Q: What does r²SCAN give for tetragonal Nb2MoGa2 in P4/mbm, tetragonal?
A: The unscreened intraband plasma energy is 2.46 eV, the lowest principal unscreened plasma frequency is 2.18 eV, the lowest plasmon excitation energy is 19.53 eV, the solar absorptance of an opaque sample is 44 %, the T_lum (film thickness 10 nm) is 20 % and the hyperbolic window width is 0.00 eV.

Task: estimate the r²SCAN result for MgGa2Ge2 in P-3m1.
Answer: real part ε_1 of the complex permittivity for 633 nm light 24 and imaginary part of the dielectric constant at a wavelength of 633 nm 25

Q: What does r²SCAN+U give for monoclinic Fe2Te4O11 in P2_1/c, monoclinic?
A: The closest Te–O contact distance is 1.86 Å and the closest Fe–O contact distance is 1.87 Å.

Task: estimate the HSE result for orthorhombic Cs2Al2Si3O10 in Fdd2, orthorhombic.
Answer: calculated energy gap 6.58 eV

Q: What does r²SCAN+rVV10 give for orthorhombic KNaTe in Pnma, orthorhombic?
A: The number of electrons in occupied 3p states per K atom is 6.0, the DOS-weighted average of E − E_VBM over occupied K 3p states is -13.66 eV, the number of electrons in occupied 5s states per Te atom is 1.8, the DOS-weighted average of E − E_VBM over occupied Te 5s states is -9.23 eV, the number of electrons in occupied 5p states per Te atom is 5.3 and the DOS-weighted average of E − E_VBM over occupied Te 5p states is -0.77 eV.

Q: What does r²SCAN give for tetragonal IrPd4Pt4 in I4/mmm, tetragonal?
A: The Fermi-level density of states g(E_F) in the presence of SOC is 1.48 per eV per atom.

Q: What does r²SCAN+U give for trigonal LiScPuCl6 in P-31c, trigonal?
A: The magnetic moment is 0.67 Bohr magnetons per atom.

Task: estimate the r²SCAN result for tetragonal MgCu5Ge2 in P4/mmm, tetragonal.
Answer: reflectance dip wavelength 720 nm and R_min at the reflectivity dip 53 %

Q: What does r²SCAN give for orthorhombic Pt3Cu3Al2 in Pmmm, orthorhombic?
A: The average QTAIM charge of Pt is -1.41 e, the average QTAIM charge of Cu is 0.06 e and the average QTAIM charge of Al is 2.03 e.

Q: What does r²SCAN give for orthorhombic CaMg2Ti2O7 in Imm2, orthorhombic?
A: The V_zz at the Ca nucleus is 1.56 ×10²¹ V/m², the EFG asymmetry parameter η at the Ca site is 0.01, the magnitude of the Ca quadrupole coupling constant is 1.54 MHz, the highest ν_NQR(Ca) is 0.330 MHz, the V_zz at the Mg nucleus is -1.82 ×10²¹ V/m² and the EFG asymmetry parameter η at the Mg site is 0.85.

Task: estimate the r²SCAN+U result for triclinic Ca2YFe3Sn2O12 in P1, triclinic.
Answer: magnetic moment 0.00 Bohr magnetons per atom
Experiment gives Ca2YFe3Sn2O12 (garnet, Ia-3d) a saturation moment per atom of 0.0125 μB (saturation moment per formula unit at 0 K).

Q: What does r²SCAN give for orthorhombic Pt3Zn in Cmmm, orthorhombic?
A: The average Bader volume per Pt atom is 16.3 Å³ and the average Bader volume per Zn atom is 10.2 Å³.

Q: What does r²SCAN+rVV10 give for C22H22Cl2S2 in P-1?
A: The stiffness coefficient c44 is 8.9 GPa, the stiffness coefficient c55 is 4.1 GPa, the stiffness coefficient c66 is 9.4 GPa, the stiffness coefficient c14 is -3.9 GPa, the stiffness coefficient c15 is 1.5 GPa and the stiffness coefficient c16 is -4.5 GPa.

Q: What does r²SCAN with spin–orbit coupling give for Na3PaGe2Te6 in C2/m?
A: The spin splitting of the valence band is 0.00 meV, the valence-band spin-splitting constant is 0.00 eV Å, the conduction band spin-splitting energy is 0.00 meV and the spin-splitting coefficient α for conduction electrons is 0.00 eV Å.

Q: What does r²SCAN give for RbLi2AcBr6 in R-3?
A: The r2SCAN gap without SOC is 5.35 eV.

Q: What does r²SCAN+rVV10 give for K2Sn3Br8 in C2/m?
A: The number of electrons in occupied 3p states per K atom is 6.0, the DOS-weighted average of E − E_VBM over occupied K 3p states is -12.85 eV, the number of electrons in occupied 5s states per Sn atom is 2.0, the DOS-weighted average of E − E_VBM over occupied Sn 5s states is -4.81 eV, the number of electrons in occupied 5p states per Sn atom is 1.4 and the number of electrons in occupied 4p states per Br atom is 5.5.

Q: What does r²SCAN give for La5Au3 in P63/mcm?
A: The calculated E_gap with SO coupling is 0.00 eV.

Task: estimate the r²SCAN result for monoclinic V6MoGe2 in C2/m, monoclinic (remark: metallic, and in good metals electrons carry most of the heat).
Answer: B/G ratio 2.28, longitudinal sound velocity v_L 6.57 km/s, S-wave velocity V_S 3.45 km/s, average sound velocity 3.86 km/s, T_D 481 K and minimum phonon thermal conductivity 1.3 W/(m K)

Task: estimate the r²SCAN result for cubic Co13Ni16 in I-43m, cubic.
Answer: magnetization 1.31 T and DOS spin polarization at E_F -69 %

Task: estimate the r²SCAN result for orthorhombic Sr3Ag2Al9 in Immm, orthorhombic.
Answer: V_zz at the Ag nucleus -2.56 ×10²¹ V/m² and EFG asymmetry parameter η at the Ag site 0.88

Q: What does r²SCAN give for the 119Sn Mössbauer spectrum of tetragonal Fe3Sn in I4/mmm, tetragonal?
A: The Sn isomer shift relative to CaSnO3 or SnO2 is 1.36 mm/s, the Mössbauer quadrupole splitting of tin is -0.06 mm/s, the V_zz at the Sn nucleus is 0.70 ×10²¹ V/m² and the EFG asymmetry parameter η at the Sn site is 0.00.

Task: estimate the r²SCAN result for monoclinic Pd2PtAu2 in C2/m, monoclinic.
Answer: cell volume per atom 16.2 Å3/atom

Task: estimate the r²SCAN result for tetragonal Zr5H8 in I4/m, tetragonal.
Answer: number of electrons in occupied 4d states per Zr atom 3.1, occupied Zr 4d band center relative to the Fermi level -2.70 eV, number of electrons in occupied 1s states per H atom 1.1 and occupied H 1s band center relative to the Fermi level -6.20 eV

Q: What does r²SCAN+U shifted to the HSE06 gap give for monoclinic Cs2Co3F8 in C2/m, monoclinic?
A: The refractive index extrapolated to infinite wavelength is 1.49, the high-frequency dielectric constant is 2.23, the real refractive index (589 nm) is 1.50, the optical anisotropy Δn in the long-wavelength limit is 0.013, the optical anisotropy Δn (589 nm) is 0.013 and the V-number is 72.